[rev-vdW-DF2] step CH3OH* + F* → CH3O* + HF* on Ir(211) with a preadsorbed F coverage of 12.8 nm⁻², 1.09 nm² surface supercell (remark: this method missed its lab check on clean surfaces' barriers; the layer rearranges into a higher form than its reference, and a lower one may exist; it binds differently on the clean surface; the clean surface's value is doubtful; the top lies below the separated reactants or products): TS energy shift, covered minus clean surface, gas-referenced = 0.47 eV
[RPBE//rev-vdW-DF2] the reaction RhCl(PF3)2* + B* → Rh(PF3)2* + BCl* on Rh(211) precovered with 11.2 B per nm², 1.78 nm² cell (remark: the clean surface was searched harder than the layer; the clean surface's cell may differ in width): TS energy shift, covered minus clean surface, gas-referenced = -0.04 eV